{"compound": "RhAu3Cu4", "space_group": "I4/mmm", "method": "DFT-PBEsol", "electronic DOS in a window of about ±0.2 eV centered on the Fermi energy [states/eV per atom]": 0.370, "G_VRH [GPa]": 51.22, "E_VRH [GPa]": 140.6, "C11 [GPa]": 257.5, "C12 [GPa]": 127.5, "C13 [GPa]": 174.2}
{"compound": "W2ReS4Te2", "space_group": "P3m1", "method": "DFT (LDA)", "electronic DOS in a window of about ±0.2 eV centered on the Fermi energy [states/eV per atom]": 0.235}
{"compound": "Zr2Te", "space_group": "Cmcm", "system": "+3% biaxial strain in the (010) plane, other dimensions held", "method": "HSEsol+SOC", "electronic DOS in a window of about ±0.2 eV centered on the Fermi energy [states/eV per atom]": 0.449}
{"compound": "CrIr5", "space_group": "P-62m", "method": "vdW-DF3-opt1", "electronic DOS in a window of about ±0.2 eV centered on the Fermi energy [states/eV per atom]": 0.846}
{"compound": "Ni7Zn3", "space_group": "C2/m", "system": "on the lattice of Ni7Cu3", "method": "BEEF-vdW", "electronic DOS in a window of about ±0.2 eV centered on the Fermi energy [states/eV per atom]": 0.940, "DOS spin polarization near E_F [%]": -37.38, "max. atomic spin moment m_s [μ_B]": 0.313}
{"compound": "Hf5TaNbC3", "space_group": "P3m1", "method": "r²SCAN-L", "electronic DOS in a window of about ±0.2 eV centered on the Fermi energy [states/eV per atom]": 0.556}
{"compound": "CaNiGa6", "space_group": "P4/mmm", "method": "DFT (r2SCAN)", "electronic DOS in a window of about ±0.2 eV centered on the Fermi energy [states/eV per atom]": 0.252, "G_VRH [GPa]": 36.26, "E_VRH [GPa]": 94.41, "C11 [GPa]": 137.4, "C12 [GPa]": 30.37, "C13 [GPa]": 62.12}
{"compound": "MgNi4Ga3", "space_group": "R-3m", "method": "DFT (r2SCAN)", "electronic DOS in a window of about ±0.2 eV centered on the Fermi energy [states/eV per atom]": 0.421}
{"compound": "V5W2Cr", "space_group": "I4/mmm", "system": "pressure: 3 GPa", "method": "DFT-PBEsol", "electronic DOS in a window of about ±0.2 eV centered on the Fermi energy [states/eV per atom]": 1.081}
{"compound": "EuSrTi2O6", "space_group": "I-42m", "system": "pressure: 6 GPa", "method": "mBEEF", "electronic DOS in a window of about ±0.2 eV centered on the Fermi energy [states/eV per atom]": 1.039, "DOS spin polarization near E_F [%]": 96.28, "max. atomic spin moment m_s [μ_B]": 6.598}
{"compound": "Ti4FeRh", "space_group": "P4/mmm", "system": "under uniaxial strain of -1.5% in the [110] direction, other dimensions fixed", "method": "MS-PBEl", "electronic DOS in a window of about ±0.2 eV centered on the Fermi energy [states/eV per atom]": 0.760, "strain energy [meV/atom]": 3.824, "applied uniaxial stress (σ > 0 for tension) [GPa]": -4.181}
{"compound": "hexagonal WC", "space_group": "P-6m2", "system": "-1.2% uniaxial strain along [1-100]", "method": "DFT (r2SCAN)", "electronic DOS in a window of about ±0.2 eV centered on the Fermi energy [states/eV per atom]": 0.127, "strain energy [meV/atom]": 2.867, "applied uniaxial stress (σ > 0 for tension) [GPa]": -7.536}
{"compound": "Ga2As2Se3Te3", "space_group": "P2/m", "method": "rVV10", "electronic DOS in a window of about ±0.2 eV centered on the Fermi energy [states/eV per atom]": 0.356, "G_VRH [GPa]": 16.46, "E_VRH [GPa]": 43.27, "ν (Hill average)": 0.314, "longitudinal sound velocity v_l (polycrystalline) [km/s]": 3.251, "transverse sound velocity v_t of the polycrystalline aggregate [km/s]": 1.692}
{"compound": "Li7Pt2", "space_group": "P-31m", "method": "DFT (r2SCAN)", "electronic DOS in a window of about ±0.2 eV centered on the Fermi energy [states/eV per atom]": 0.428, "C11 [GPa]": 55.58, "C12 [GPa]": 44.49, "C13 [GPa]": 14.62, "C33 [GPa]": 73.23, "C44 [GPa]": 5.22}
{"compound": "Sc5Bi4S", "space_group": "I4/mmm", "method": "DFT-PBEsol", "electronic DOS in a window of about ±0.2 eV centered on the Fermi energy [states/eV per atom]": 0.317}
{"compound": "D03 triiron aluminide", "system": "+1.5% uniaxial strain parallel to [110]", "experiment": "unstrained Fe3Al (Fe3Al-type ordered, Fm-3m): magnetic anisotropy constant -0.008 MJ/m³ (298 K, K1, annealed, ordered); unstrained Fe3Al (Fm-3m): ordered moment 1.46 μB (for Fe, Fe II site, average)", "method": "DFT (LDA)", "electronic DOS in a window of about ±0.2 eV centered on the Fermi energy [states/eV per atom]": 1.167, "⟨v_F⟩ [10⁵ m/s]": 1.851, "DOS spin polarization near E_F [%]": 7.41, "max. atomic spin moment m_s [μ_B]": 2.187, "magneto-crystalline anisotropy energy per atom (positive values indicate an easy axis) [meV/atom]": 0.011, "K_u [MJ/m³]": 0.157}
{"compound": "CaIr2In2", "space_group": "I4/mmm", "system": "+2% uniaxial strain parallel to [001]", "method": "vdW-DF-C09", "electronic DOS in a window of about ±0.2 eV centered on the Fermi energy [states/eV per atom]": 0.472, "strain energy [meV/atom]": 2.058, "applied uniaxial stress (σ > 0 for tension) [GPa]": 1.757}
{"compound": "Y2PdMn3Ga4", "space_group": "P-4m2", "method": "DFT-PBEsol", "electronic DOS in a window of about ±0.2 eV centered on the Fermi energy [states/eV per atom]": 0.755, "DOS spin polarization near E_F [%]": -24.15, "G_VRH [GPa]": 32.07, "E_VRH [GPa]": 86.53, "C11 [GPa]": 115.6, "C12 [GPa]": 74.65}
{"compound": "PtFe5", "space_group": "C2/m", "system": "treated as non-magnetic", "method": "hybrid DFT (HSE06)", "electronic DOS in a window of about ±0.2 eV centered on the Fermi energy [states/eV per atom]": 0.590, "ΔE relative to the FM-initialized calculation [meV per Fe atom]": 2205}
{"compound": "PdAu6Ga", "space_group": "I4/mmm", "method": "HISS+SOC", "electronic DOS in a window of about ±0.2 eV centered on the Fermi energy [states/eV per atom]": 0.239}
{"compound": "TaWMo2C4", "space_group": "P3m1", "system": "pressure: 1.5 GPa", "method": "LAK", "electronic DOS in a window of about ±0.2 eV centered on the Fermi energy [states/eV per atom]": 0.316}
{"compound": "MgScZr", "space_group": "I4mm", "method": "MS2", "electronic DOS in a window of about ±0.2 eV centered on the Fermi energy [states/eV per atom]": 0.797, "⟨v_F⟩ [10⁵ m/s]": 2.643}
{"compound": "Mg2IrZnO6", "space_group": "R3", "method": "OFR2", "electronic DOS in a window of about ±0.2 eV centered on the Fermi energy [states/eV per atom]": 0.708}
{"compound": "MnNi5Ga4", "space_group": "P4/mmm", "system": "pressure: 5 GPa", "method": "SOGGA", "electronic DOS in a window of about ±0.2 eV centered on the Fermi energy [states/eV per atom]": 0.513, "DOS spin polarization near E_F [%]": -8.24, "max. atomic spin moment m_s [μ_B]": 3.323}
{"compound": "Rh3Ru5", "space_group": "P2/m", "system": "pressure: 6 GPa", "method": "DFT-PBEsol", "electronic DOS in a window of about ±0.2 eV centered on the Fermi energy [states/eV per atom]": 0.944}
{"compound": "Ir3CuAl4", "space_group": "P2/m", "method": "DFT (LDA)", "electronic DOS in a window of about ±0.2 eV centered on the Fermi energy [states/eV per atom]": 0.349}
{"compound": "Hf2RuGe", "space_group": "P21/m", "method": "DFT (r2SCAN)", "electronic DOS in a window of about ±0.2 eV centered on the Fermi energy [states/eV per atom]": 0.329}
{"compound": "chromium gallium carbide MAX phase", "method": "revTPSS", "electronic DOS in a window of about ±0.2 eV centered on the Fermi energy [states/eV per atom]": 0.774}
{"compound": "Ru2AgCu4", "space_group": "R3m", "system": "+2.25% biaxial strain in the (0001) plane", "method": "DFT-PBEsol", "electronic DOS in a window of about ±0.2 eV centered on the Fermi energy [states/eV per atom]": 0.882, "strain energy [meV/atom]": 15.23, "mean in-plane stress σ_∥ (positive = tensile) [GPa]": 8.076}
{"compound": "InB3PBi3", "space_group": "Pmm2", "method": "DFT (r2SCAN)", "electronic DOS in a window of about ±0.2 eV centered on the Fermi energy [states/eV per atom]": 0.191}
{"compound": "Ta2Rh3", "space_group": "I4/mmm", "method": "DFT (r2SCAN)", "electronic DOS in a window of about ±0.2 eV centered on the Fermi energy [states/eV per atom]": 0.593}
{"compound": "Al3BiTe2", "space_group": "I4/mmm", "system": "in the unit cell of In3BiTe2", "method": "optB88-vdW", "electronic DOS in a window of about ±0.2 eV centered on the Fermi energy [states/eV per atom]": 0.455}